- bare TiN(100), reaction C4H10O3P* + H2 → BuPO3H2 + H* at a full inhibitor layer of butylphosphonic acid (bound by BuPO3H2 → PC4H10O3* + ½ H2; 5.6 per nm²), 1.78 nm² cell, gas at 10 Pa: transition-state theory on r²SCAN+rVV10 (remark: this method missed its lab check on layers' densities and losses; a higher saddle may lie on the way) log10 of the reverse rate constant in s⁻¹ (250 °C) 10.5, log10 of the reaction probability per collision (250 °C) -32.7
- amorphous MoO3 with 4.1 OH per nm² (a model of molybdenum's native oxide), reaction O-[C4H12NSi]* + MoCl5 → O-MoCl4* + [C4H12NSi]Cl at a full inhibitor layer of bis(dimethylamino)dimethylsilane (bound by SiMe2(NMe2)2 + H* → SiC4H12N* + C2H7N; 2.0 per nm²), 1.46 nm² cell, gas at 10 Pa: transition-state theory on HSE06-D3(BJ)//r²SCAN+rVV10 (remark: not checked against measurements; a structure isn't fully relaxed; one patch of a glass that a learned potential made; with estimated vibrations) log10 of the rate constant of the reaction from the adsorbed state in s⁻¹ (400 °C) 7.0
- bare NiSi(010) surface, indexed in Pnma with b as the shortest axis, (cyclopentadienyl)tris(dimethylamido)hafnium adsorbed, in-plane cell area 1.13 nm²: transition-state theory on r²SCAN+rVV10 (remark: not checked against measurements; the slab has a lower form) Arrhenius activation energy of molecular desorption (250 °C) 2.20 eV, log10 of the prefactor of molecular desorption in s⁻¹ (250 °C) 22.1, log10 of the rate constant of molecular desorption in s⁻¹ (150 °C) -4.2, log10 of the rate constant of molecular desorption in s⁻¹ (250 °C) 0.8, log10 of the rate constant of molecular desorption in s⁻¹ (350 °C) 4.2, log10 of the rate constant of molecular desorption in s⁻¹ (450 °C) 6.7
- clean Cu(111) surface, reaction HfCl4 → HfCl3* + Cl* at a full inhibitor layer of butyltrihydroxysilane (bound by Si(nBu)(OH)3 → SiC4H11O3* + ½ H2; 5.4 per nm²), in-plane cell area 1.48 nm²: rev-vdW-DF2//r²SCAN+rVV10 (remark: not checked against measurements; includes a rearrangement of the surface; other bonds change too; the reference layer relaxed to a lower form) reaction energy (from the separated reactants to the adsorbed products) 0.69 eV
- clean W(110) surface, WF6 adsorbed on a full inhibitor layer of aniline (bound by aniline → C6H6N* + ½ H2; 2.7 per nm²), in-plane cell area 1.48 nm²: r²SCAN+rVV10 (remark: not checked against measurements; the adsorbed precursor is ionized, so this holds only at about one per cell) molecular adsorption energy (negative if bound) -1.20 eV
- β-Si3N4(0001) with 6.0 Si-H and 6.0 NH per nm², reaction N-H* + Ru(EtCp)2 → N-Ru(EtCp)* + EtCpH (Ru(EtCp)2 = bis(ethylcyclopentadienyl)ruthenium), 1.50 nm² cell: optB88-vdW//r²SCAN+rVV10 (remark: not checked against measurements; other bonds change too) reaction energy (from the separated reactants to the separated products) 1.26 eV
- hydroxylated monoclinic HfO2(-111) surface with 2.3 terminal and 2.3 bridging OH groups per nm², reaction OH* + BuSH → SBu* + H2O (BuSH = butanethiol), lateral cell area 1.31 nm², under 10 Pa of gas: transition-state theory on HSE06-D3(BJ)//r²SCAN+rVV10 (remark: r2SCAN+rVV10 missed its lab check on sticking probabilities; a lower path may exist; with estimated vibrations) log10 of the rate constant of the reaction from the adsorbed state in s⁻¹ (250 °C) 9.6
- clean Co(0001) surface, reaction CoCp2 → Co(C5H5)* + C5H5* (CoCp2 = bis(cyclopentadienyl)cobalt) at a full inhibitor layer of acetic acid (bound by AcOH → C2H3O2* + ½ H2; 6.8 per nm²), lateral cell area 1.47 nm², under 10 Pa of gas: transition-state theory on optB88-vdW//r²SCAN+rVV10 (remark: not checked against measurements; a structure isn't fully relaxed; a surface atom is drawn up, over an unknown barrier; from a constrained structure, not a true saddle; its electronic state is in doubt; the final products' energy is unknown; with estimated vibrations) log10 of the net rate per site in s⁻¹, ignoring competing reactions (150 °C) -45.2, log10 of the net rate per site in s⁻¹, ignoring competing reactions (250 °C) -36.8, log10 of the net rate per site in s⁻¹, ignoring competing reactions (350 °C) -31.1
- clean Ru(0001) surface, reaction [C2H5S]* + Ru(tmm)(CO)3 → [C2H5S]Ru(tmm)(CO)2* + CO (Ru(tmm)(CO)3 = tricarbonyl(trimethylenemethane)ruthenium) at a full inhibitor layer of diethyl disulfide (bound by Et2S2 → 2 C2H5S*; 2.5 per nm²), in-plane cell area 1.57 nm²: r²SCAN+rVV10 (remark: not checked against measurements; from a constrained structure, not a true saddle) transition-state energy (relative to the separated reactants) 2.82 eV, activation barrier (from the adsorbed state) 3.24 eV
- a-InGaZnO4 slab with 6.9 surface OH per nm², reaction O-H* + Ru(dmbd)(CO)3 → O-Ru(CO)3(dmbd·H)* (Ru(dmbd)(CO)3 = tricarbonyl(2,3-dimethylbutadiene)ruthenium), lateral cell area 1.16 nm², under 10 Pa of gas: transition-state theory on rev-vdW-DF2//r²SCAN+rVV10 (remark: this method missed its lab check on sticking probabilities; a lower path may exist; one patch of a glass that a learned potential made; the slab has a lower form; with estimated vibrations) log10 of the rate constant of the reaction from the adsorbed state in s⁻¹ (250 °C) -4.0
- a-SiO2 slab with 4.1 surface OH per nm², reaction Ru(PhEt)(Et-chd) → Ru(PhEt)* + Et-chd (Ru(PhEt)(Et-chd) = (1-ethyl-1,4-cyclohexadiene)(ethylbenzene)ruthenium) at a full inhibitor layer of (dimethylamino)trimethylsilane (bound by SiMe3(NMe2) + H* → SiC3H9* + C2H7N; 2.8 per nm²), lateral cell area 1.45 nm², under 10 Pa of gas: transition-state theory on rev-vdW-DF2//r²SCAN+rVV10 (remark: not checked against measurements; a higher saddle may lie on the way; crowded by its periodic images; from a constrained structure, not a true saddle; one patch of a glass that a learned potential made; the constraint may raise the top; the slab has a lower form; the true top may be higher; with estimated vibrations) log10 of the rate constant of the reaction from the adsorbed state in s⁻¹ (250 °C) -26.9
- hydroxylated monoclinic ZrO2(-111), with 4.5 bridging OH per nm², carrying the product of O-H* + MoO2(acac)2 → O-MoO2(acac)* + Hacac, reaction MoO2(acac)* + H2 → (MoO2(acac)·H2)* (with its H-H bond parted), in-plane cell area 1.33 nm²: r²SCAN+rVV10 (remark: not checked against measurements; its electronic state is in doubt) reaction energy (from the separated reactants to the adsorbed products) 0.01 eV
- amorphous WO3 with 4.1 OH per nm² (a model of tungsten's native oxide), carrying the product of Mo(C6H6)2 → Mo(C6H6)* + C6H6, reaction Mo(C6H6)* + H2 → MoH(C6H6·H)*, in-plane cell area 1.46 nm²: r²SCAN+rVV10 (remark: not checked against measurements; a higher saddle may lie on the way; a lower path may exist; one patch of a glass that a learned potential made; the precursor's own reaction is doubtful; the reference surface relaxed to a lower form; the saddle may be that of another motion; the surface rearranged as it relaxed) transition-state energy (relative to the separated reactants) 0.90 eV
- disordered RuO2 on Ru(0001) with an OH density of 3.8 nm⁻² (ruthenium native-oxide model), reaction O-H* + Hf(NEtMe)4 → O-Hf(NEtMe)3* + HNEtMe (Hf(NEtMe)4 = tetrakis(ethylmethylamido)hafnium), in-plane cell area 1.57 nm²: rev-vdW-DF2//r²SCAN+rVV10 (remark: r2SCAN+rVV10 missed its lab check on barriers; a lower path may exist; a lower, reacted state exists; a structure isn't fully relaxed; includes a change of the surface's moments; includes a rearrangement of the surface; its electronic state is in doubt; one patch of a glass that a learned potential made) activation barrier (from the adsorbed state) -0.18 eV
- Si(100)-(2×1), with one H on each dimer atom, carrying the product of Ru(PhEt)(Et-chd) → Ru(PhEt)* + Et-chd, reaction RuH(PhEt)* + H2 → RuH2(PhEt·H)*, in-plane cell area 1.18 nm²: HSE06-D3(BJ)//r²SCAN+rVV10 (remark: not checked against measurements; a lower path may exist; the precursor's own reaction is doubtful) activation barrier (from the adsorbed state) 1.37 eV, transition-state energy (relative to the separated reactants) 1.25 eV
- Cu2O(100) with 5.6 bridging OH/nm² (model of native copper oxide), bis(ethylcyclopentadienyl)ruthenium adsorbed on a full inhibitor layer of 3-hexyne (bound by hexyne + H* → C6H11*; 2.8 per nm²), in-plane cell area 1.43 nm²: HSE06-D3(BJ)//r²SCAN+rVV10 (remark: not checked against measurements) molecular adsorption energy (negative if bound) -0.75 eV
- clean Mo(110) surface, reaction MoCl5 → MoCl4* + Cl* at a full inhibitor layer of pinacolborane (bound by HBpin → BC6H12O2* + ½ H2; 2.6 per nm²), less one molecule per cell,, lateral cell area 1.54 nm², under 10 Pa of gas: transition-state theory on rev-vdW-DF2//r²SCAN+rVV10 (remark: not checked against measurements; an upper limit; with estimated vibrations) log10 of the reaction probability per collision (400 °C) 0.0
- clean Ir(111) surface, MoO2Cl2 adsorbed on a full inhibitor layer of (dimethylamino)trimethylsilane (bound by SiMe3(NMe2) → SiC5H14N* + ½ H2; 1.9 per nm²), in-plane cell area 1.59 nm²: transition-state theory on r²SCAN+rVV10 (remark: not checked against measurements; with estimated vibrations) Arrhenius activation energy of molecular desorption (400 °C) 0.93 eV, log10 of the prefactor of molecular desorption in s⁻¹ (400 °C) 17.9, log10 of the rate constant of molecular desorption in s⁻¹ (250 °C) 8.9, log10 of the rate constant of molecular desorption in s⁻¹ (400 °C) 10.9, log10 of the rate constant of molecular desorption in s⁻¹ (550 °C) 12.2
- Si0.5Ge0.5(100)-(2×1), with one Cl on each dimer atom, reaction Cl* + Si3H8 → SiH3* + SiH2(SiH3)Cl, 1.22 nm² cell, gas at 10 Pa: transition-state theory on rev-vdW-DF2//r²SCAN+rVV10 (remark: this method missed its lab check on sticking probabilities; a lower path may exist; one random arrangement of the alloy; with estimated vibrations) log10 of the net rate per site in s⁻¹, ignoring competing reactions (150 °C) -18.8, log10 of the net rate per site in s⁻¹, ignoring competing reactions (250 °C) -15.4, log10 of the net rate per site in s⁻¹, ignoring competing reactions (350 °C) -13.1, log10 of the net rate per site in s⁻¹, ignoring competing reactions (450 °C) -11.4
- a-Al2O3 with 7.2 F/nm², reaction Hf(OtBu)4 → Hf(OtBu)3* + OtBu* (Hf(OtBu)4 = tetrakis(tert-butoxo)hafnium), in-plane cell area 2.22 nm²: r²SCAN+rVV10 (remark: an unconfirmed saddle; one patch of a glass that a learned potential made; the slab has a lower form) Bader charge of the reacting Al atom at the transition state 2.60 e, Bader charge of the reacting Hf atom at the transition state 2.71 e
- clean (001) surface of C54-TiSi2, reaction C2H3O2* + H2O → AcOH + OH* at a full inhibitor layer of acetic acid (bound by AcOH → C2H3O2* + H*; 3.2 per nm²), in-plane cell area 1.57 nm²: optB88-vdW//r²SCAN+rVV10 (remark: r2SCAN+rVV10 missed its lab check on layers' densities and losses; the slab has a lower form) transition-state energy (relative to the separated reactants) -0.15 eV, reaction energy (from the separated reactants to the adsorbed products) -0.34 eV, reaction energy (from the separated reactants to the separated products) 1.08 eV, desorption energy of the gaseous product 1.42 eV
- a-Si2N2O with mixed termination (1.7 NH2 + 3.4 OH + 3.4 NH per nm²), reaction N-H* + Hf(OtBu)4 → N-Hf(OtBu)3* + tBuOH (Hf(OtBu)4 = tetrakis(tert-butoxo)hafnium), in-plane cell area 1.18 nm²: r²SCAN+rVV10 (remark: crowded by its periodic images; one patch of a glass that a learned potential made; the slab has a lower form) H-O distance at the transition state (a bond that the reaction forms) 1.19 Å, Hf-N distance at the transition state (a bond that the reaction forms) 2.29 Å, N-H distance at the transition state (a bond that the reaction breaks) 1.34 Å, lower bound on the transition state's imaginary frequency 962 cm-1
- wurtzite CoO(0001) with 5.7 bridging OH per nm² (a model of cobalt's native oxide), reaction C4H9S* + H2O → BuSH + OH* at a full inhibitor layer of butanethiol (bound by BuSH + OH* → C4H9S* + H2O; 5.7 per nm²), 1.40 nm² cell, gas at 10 Pa: transition-state theory on rev-vdW-DF2//r²SCAN+rVV10 (remark: r2SCAN+rVV10 missed its lab check on layers' densities and losses; includes a rearrangement of the surface; may be too slow, as its settled product isn't used; this method nearly closes the oxide's gap) Arrhenius activation energy of the reaction from the adsorbed state (250 °C) 0.16 eV, log10 of the rate constant of the reaction from the adsorbed state in s⁻¹ (250 °C) 11.4
- hydroxylated hexagonal La2O3(0001), with 10.0 OH per nm², reaction MoCl5 → MoCl4* + Cl* at a full inhibitor layer of aniline (bound by aniline + OH* → C6H6N* + H2O; 3.3 per nm²), less one molecule per cell,, 1.20 nm² cell: optB88-vdW//r²SCAN+rVV10 (remark: not checked against measurements; a product has no bond to the surface, and might desorb; a surface atom is drawn up, over an unknown barrier; other bonds change too; the slab has a lower form; the surface has many forms, and lower ones may exist) reaction energy (from the separated reactants to the adsorbed products) -3.55 eV